{"formula": "hydroxylated wurtzite ZnO(0001), with 5.6 bridging OH per nm²", "case": "Cl atom (in Cl5Si2; bonded to Si; one of 5 alike) of reacted Si2Cl6 (split into Cl5Si2 (on O) and Cl (on Zn)), coverage 0.92 per nm²", "xc": "HSE06 ΔSCF on r2SCAN+rVV10 geometries", "remark": "its lab check passed, but had no case like this; the slab has an unscreened polarization field; the slab's own field lowers the top's lines by roughly 0.2 eV against the substrate's; other products may be lower", "EB(Cl 2p3/2) (adsorbate-free surface E_vac = 0, calibrated to one experimental line) [eV]": 203.91}
{"formula": "non-crystalline Sc2O3", "case": "one Ne atom, at one cell's lowest site, centred 2.08 Å from the nearest atom of the undisturbed glass, closest contact Ne to O 2.56 Å", "xc": "rev-vdW-DF2 on r2SCAN+rVV10 geometries", "remark": "not checked against measurements; a learned potential made the glass; bonds of the glass change", "solution energy (relative to the free gas, negative if bound) [eV]": 0.44}
{"formula": "Ga3AlP4", "sg": "P-43m", "case": "substitutional Ir on the Al site, an ordered alloy", "xc": "r2SCAN", "remark": "this charge state isn't settled", "QTAIM charge of the Ir atom with the defect in the -1 charge state [e]": -0.20, "QTAIM charge of the Ir atom with the defect in the -2 charge state [e]": -0.32}
{"formula": "interstitial H near the interface of amorphous La2O3 on amorphous SiO2", "case": "2.8 Å into the amorphous La2O3 from interface 1, bonded to 1 La + 1 O at charge +1, bonded to 4 La at charge -1", "xc": "HSE06", "remark": "one site in one model; a metastable level; the H stays a proton, with its electrons on the stack's own atoms; this method missed its lab check", "thermodynamic charge-state transition energy (+1/0) measured from the valence band top of amorphous La2O3 [eV]": 4.13, "trap level (+1/0) below EC of a-La2O3 [eV]": 0.60, "thermodynamic charge-state transition energy (+1/0) measured from the valence band top of amorphous SiO2 [eV]": 6.23, "trap level (+1/0) below EC of a-SiO2 [eV]": 1.24}
{"formula": "the second intermediate in the aqueous cleavage of the Hf-O bond of Hf(OH)F2-OHf(OH)3 (a cluster model of HfO2) by HF with H3O⁺", "case": "3 further explicit waters, etchant at 1 mol/L, its parts already together, a path on which the metal first binds the new group; at this point: with the bond whole and a new group other than water on the metal", "xc": "B3LYP-D4/C-PCM", "Hf–O(leaving group) distance [angstrom]": 2.149}
{"formula": "the gas-phase protolysis WOCl4 + CH3CH2OH → WO(CH3CH2O)Cl3 + HCl", "xc": "PBE0-D3(BJ)//ωB97X-D3(BJ)", "remark": "the same calculation in ωB97M-V missed its lab check on activation energies", "ΔH‡(298 K) relative to separated reactants on the singlet surface [kJ/mol]": -12.4}
{"formula": "unsupported GaN(110) film (NaCl structure, Fm-3m, 9 cation layers)", "case": "bare", "xc": "r2SCAN+rVV10", "remark": "not checked against measurements; it may have no barrier to the lower form; only metastable", "distance between cation planes 1 and 2, counting inward from the surface (average of top and bottom faces) [angstrom]": 1.298, "distance between cation planes 2 and 3, counting inward from the surface (average of top and bottom faces) [angstrom]": 1.631, "distance between cation planes 3 and 4, counting inward from the surface (average of top and bottom faces) [angstrom]": 1.437, "distance between cation planes 4 and 5, counting inward from the surface (average of top and bottom faces) [angstrom]": 1.507}
{"formula": "reaction Al(C2H5)(EtCp)* → Al(EtCp)* + C2H5* on Al-terminated NiAl(100)", "xc": "r2SCAN+rVV10//rev-vdW-DF2", "remark": "the same calculation in rev-vdW-DF2 missed its lab check; an adsorbate's ring lies on the surface, and has nearly left its metal; the saddle is mainly another motion than the bond's breaking", "reaction barrier measured from the adsorbed reactant [eV]": 0.40}